When F6FeMg (space group R-3) is calculated with PBEsol (remark: doubtful: two programs disagree under PBEsol), the DOS within ~0.2 eV of E_F is 0.572 states/eV per atom and the spin polarisation of the electronic states near the Fermi level is 99.28 %.